DFT-r2SCAN predicts that Sr2Au4Ga3Bi [P-4m2, no. 115] has a 450 nm reflectance of 52 %, a 550 nm reflectance of 61 %, a 633 nm reflectance of 62 % and a 650 nm reflectance of 63 %. DFT-r2SCAN predicts that BaAu10Sn [Pmmm, no. 47] has a N(EF) of 0.35 per eV per atom. DFT-r2SCAN gives AgCu2F6 [P21/c, no. 14] a distance to the convex hull of 15 meV per atom, a cohesion energy of 3.43 eV/atom and a mass density of 5.11 g/cc. DFT-r2SCAN predicts that zinc selenide [R3m, no. 160] has a mean Bader atomic volume of zinc of 14.6 Å^3 and a mean Bader atomic volume of selenium of 30.9 Å^3. DFT-HSE06 predicts that Zr2ON2 [Cm] has a calculated direct gap Eg^dir of 2.97 eV and a calculated Eg (with SOC) of 2.68 eV. DFT-r2SCAN predicts that Sr3CrN3 [P63/m] has a λ_dip (reflectance) of 400 nm and a dip reflectance of 18 %. DFT-r2SCAN gives HfTi2Ni2Pd2As4 [Pm, no. 6] (remark: metallic, and in good metals electrons carry most of the heat) a bulk/shear modulus ratio of 2.23, a vl of 5.19 km s⁻¹, a transverse sound velocity of 2.75 km s⁻¹, an average sound speed v_avg of 3.07 km s⁻¹, a ΘD of 363 K and an amorphous limit of the lattice thermal conductivity of 0.94 W/mK. DFT-r2SCAN gives La4AuGa12 [Im-3m] an average Bader charge of La of 1.33 e, an average Bader charge of Au of -0.98 e and an average Bader charge of Ga of -0.36 e.